{"formula": "MoFeGa", "sg": "I4mm", "case": "(100) surface, 4.3 Å film", "xc": "GGA-PBEsol", "remark": "doubtful", "calculated bandgap [eV]": 0.00}
{"formula": "LaYTa2O8", "sg": "C2", "xc": "HSE06@PBE", "calculated bandgap [eV]": 5.86}
{"formula": "trigonal SnSi2CGe2", "sg": "P3m1", "case": "neutral point defect Ge_C, 24-atom host supercell, chemical potentials taken from the elemental phases", "xc": "GGA-PBEsol", "formation energy [eV]": -0.82}
{"formula": "trigonal Tl2CO(11-20) surface", "sg": "P3m1", "case": "thickness t = 7.7 Å", "xc": "GGA-PBE", "average nearest-neighbour interatomic distance [angstrom]": 2.247, "distance between the top and bottom atomic planes of the slab [angstrom]": 6.515, "shortest interatomic distance [angstrom]": 2.222}
{"formula": "trigonal GaAgSeTe", "sg": "P3m1", "xc": "PET-OMAD-S (machine-learned potential)", "remark": "without LO-TO splitting", "highest optical phonon frequency at Γ [cm⁻¹]": 171}
{"formula": "Cs5Ca2As3", "sg": "I4/mmm", "xc": "PBEsol0", "calculated bandgap [eV]": 1.20}
{"formula": "cubic In3GaN4", "sg": "P-43m", "case": "neutral point defect In_i, simulation box of 32 atoms", "xc": "GGA-PBE", "largest atomic shift in the host crystal [angstrom]": 2.194}
{"formula": "D022 Ni3V(100) surface", "sg": "I4/mmm", "case": "thickness t = 5.3 Å", "xc": "r²SCAN", "surface energy σ [J m-2]": 3.03}
{"formula": "TlYS2", "sg": "R-3m", "case": "(11-20) surface, 4.0 Å film", "xc": "HSE06@PBE", "electron affinity [eV]": 2.66}
{"formula": "hcp Hf(10-10) surface", "sg": "P6_3/mmc", "case": "thickness t = 13.7 Å", "xc": "GGA-PBEsol", "E_vac − EF [eV]": 3.99, "experiment": "Hf (P63/mmc): work function 3.9 eV (commercially pure, 0.2-3% Zr)"}
{"formula": "triclinic Ti3Zr2HfN6", "sg": "P1", "case": "neutral point defect Vac_Zr (site 2 of 2), simulation box of 36 atoms", "xc": "r2SCAN+SOC", "DOS near EF (about ±0.4 eV) [states/eV per atom]": 0.331}
{"formula": "Hg2STe", "sg": "R3m", "case": "(11-20) surface, 6.6 Å film", "xc": "LDA", "surface energy σ [J m-2]": 0.26}
{"formula": "tetragonal Ba5Si3", "sg": "P4/ncc", "case": "point defect La_Ba (13-fold site), site fraction 1/20", "xc": "vdW-DF-cx", "remark": "doubtful: it includes the strain energy of another functional's geometry", "substitutional energy [eV]": 0.22}
{"formula": "orthorhombic Ta6CN5(010) surface", "sg": "Amm2", "case": "thickness t = 9.1 Å", "xc": "GGA-PBE", "E_vac − EF [eV]": 4.61}
{"formula": "InSb(110) surface", "case": "thickness t = 7.0 Å", "xc": "revPBE", "ionization energy [eV]": 4.50, "experiment": "ionisation energy 4.77 eV (single crystal, (110) face, photoelectric threshold)"}
{"formula": "tetragonal Pb4AgO4Cl", "sg": "P4/n", "case": "sheet, 1-layer slab", "xc": "rev-vdW-DF2", "ionization energy [eV]": 5.61}
{"formula": "cubic HgTe(110) surface", "sg": "F-43m", "case": "thickness t = 7.0 Å", "xc": "GGA-PBEsol", "surface energy σ [J m-2]": 0.20}
{"formula": "rhombohedral AuPt", "sg": "R-3m", "xc": "r²SCAN", "lattice parameter a [angstrom]": 2.829, "unit-cell edge length c [angstrom]": 14.14}
{"formula": "SrCuNiAs2", "sg": "I-4m2", "xc": "AM05", "remark": "doubtful: it includes the strain energy of another functional's geometry", "formation energy [eV per atom]": -0.59}
{"formula": "Ta3Nb3P2N4", "sg": "P1", "xc": "GGA-PBE", "crystallographic density Dx [g/cm3]": 10.20, "average nearest-neighbour interatomic distance [angstrom]": 2.277, "lattice parameter a [angstrom]": 4.324, "lattice constant b [angstrom]": 5.836, "unit-cell edge length c [angstrom]": 6.871, "average distance between P and its 6 nearest neighbours [angstrom]": 2.403}
{"formula": "triclinic InScGa2O6", "sg": "P1", "xc": "SevenNet-0 (machine-learned potential)", "formation energy [eV per atom]": -2.15}
{"formula": "rhombohedral PbCdSSe", "sg": "R3m", "case": "neutral point defect Vac_S, 28-atom host supercell, chemical potentials taken from the elemental phases", "xc": "GGA-PBE", "remark": "doubtful: it includes the strain energy of another functional's geometry", "formation energy [eV]": 1.91}
{"formula": "monoclinic SnGeO4", "sg": "P2/c", "case": "point defect N_O (next to 1 Ge and 2 Sn), site fraction 1/16", "xc": "LDA", "remark": "doubtful: it includes the strain energy of another functional's geometry", "substitutional energy [eV]": 4.28}
{"formula": "monoclinic AlGa3N4", "sg": "Pm", "case": "neutral point defect Vac_N (site 1 of 4), 32-atom host supercell, chemical potentials taken from the elemental phases", "xc": "MACE-MPA-0 (machine-learned potential)", "formation energy [eV]": 4.51}